First-principles data

[r²SCAN] a-InGaZnO4 obtained at a quenching rate of 270 K ps⁻¹, O atom (bonded to 2 In and 2 Zn; 2.79 Å from the defect) at an O vacancy (charge 0; the missing O was bonded to 1 In, 1 Ga and 2 Zn; nearest metals Ga at 1.5 Å, In at 1.9 Å, Zn at 2.2 Å, Zn at 2.5 Å and In at 3.5 Å) (remark: not checked against measurements; a learned potential made the glass; with the core hole its sign may differ): initial-state O 1s binding-energy shift (relative to its element's mean in the defect-free film) = -0.12 eV, initial-state O 1s binding-energy shift (relative to the same atom without the defect) = 0.26 eV
[r²SCAN] H interstitial in an amorphous In-Ga mixed oxide (In:Ga = 2:1 by moles of metal), 180-atom supercell, sample 5, E_F at the CBM, referenced to ½H2 (remark: a learned potential made the glass; not checked against measurements): formation energy at the most stable site (charge +1) = -1.36 eV, formation energy at the most stable site (charge -1, counting only the hydride at -1) = 1.11 eV
[r2SCAN+rVV10] am-HfO2 with a surface OH concentration of 6.7 per nm², C atom (bonded to 2 H and 2 C; one of 2 alike) of intact adsorbed BuOH, surface concentration Γ = 0.84 nm⁻² (remark: one small patch, and a learned potential made the glass): shortest bond length C-H = 1.09 Å, longest bond length C-H = 1.10 Å, bond length C-C = 1.52 Å, height above the adsorbate-free surface's top heavy atom = -0.3 Å
[PBE0-D3(BJ)//ωB97X-D3(BJ)] dissociative ionization of gaseous SrCl by electron impact to give Sr + Cl⁺ + 2 e⁻ (remark: not checked against measurements): thermochemical threshold energy at 0 K = 17.33 eV
[RPBE//r2SCAN+rVV10] Si(111) with one F on each top Si atom, etch step (*Si)3SiF + CF3(g) → (*Si)2SiF(CF3) + *Si• (CF3• breaking the Si-Si back bond), 1.15 nm² supercell (remark: r2SCAN+rVV10 missed its lab check on barriers; semilocal DFT tends to lower or remove radicals' barriers): activation barrier (from the adsorbed state) = 1.01 eV, transition-state energy (relative to the separated reactants) = 1.16 eV, overall barrier (largest rise from any state to a later one) = 1.16 eV
[HSE06 on r2SCAN geometries] amorphous indium-zinc oxide (1:2 In:Zn), Zn atom (bonded to 4 O; 3.98 Å from the defect) (the higher in coupling of 2 such) at interstitial H (charge +1; as a hydroxyl; nearest metals Zn at 2.3 Å, In at 2.6 Å, In at 2.8 Å, In at 2.9 Å and Zn at 3.2 Å) (remark: such values missed their lab check; a learned potential made the glass): quadrupole coupling C_Q of ⁶⁷Zn = 32.3 MHz
[binary-encounter-Bethe (BEB) theory on Hartree-Fock orbitals with an ωB97M-V threshold] gaseous AsOBr, name: bromooxoarsenic (remark: not checked against measurements): total electron-impact ionization cross section at 12 eV = 0.228 Å², total electron-impact ionization cross section at 15 eV = 1.31 Å², total electron-impact ionization cross section at 20 eV = 3.31 Å², total electron-impact ionization cross section at 30 eV = 5.93 Å², total electron-impact ionization cross section at 50 eV = 7.99 Å², total electron-impact ionization cross section at 70 eV = 8.36 Å²
[RPBE on rescaled r2SCAN geometries] Au in #225, isolated [111] wire in vacuum, 0.77 nm in diameter,, temperature 300 K, axial current flow, 19 atoms in the 1D unit cell (remark: not checked against measurements; partly reconstructed from the ideal cut): ballistic conductance (Fermi level shifted by -0.2 eV) = 3.05 G₀, ballistic conductance (Fermi level shifted by -0.1 eV) = 3.16 G₀, ballistic conductance (Fermi level shifted by +0.1 eV) = 4.17 G₀, ballistic conductance (Fermi level shifted by +0.2 eV) = 5.62 G₀